- H-terminated Si(110) (apart from the reaction site), band of the Si-Si stretch of SiH3 bonded to Si (mixed with the motion of the slab's own bonds; Si-Si stretch of SiH2 bonded to two Si; one mode per cell) at the reacting site after the step Si2H6(g) → Si2H5* + H* (at two bonded surface atoms (bare Si and bare Si)), 1.3 nm² surface cell: r2SCAN+rVV10 (remark: the product may have lower forms) avg. bond length (stretching bonds) 2.341 angstrom, k_∥ (Cartesian, interatomic, along the bond) 9.4 eV/Å²
- amorphous SiO2 surface model (OH coverage = 4.1 nm⁻²), band of the Si-O stretch of OH bonded to Si (mixed with the bend of OH bonded to Si; the higher in wavenumber of 2 such; one mode per cell) at the reacting site before the step O-SiHCl2* + H2O → O-SiHCl(OH)* + HCl (earlier: SiHCl3 binds at O-H and loses Cl as HCl), 1.5 nm² surface cell: r2SCAN+rVV10 (remark: one small patch, and a learned potential made the glass) avg. bond length (stretching bonds) 1.592 angstrom, k_∥ (Cartesian, interatomic, along the bond) 32.7 eV/Å², band composition (share of the assigned motion) 46 %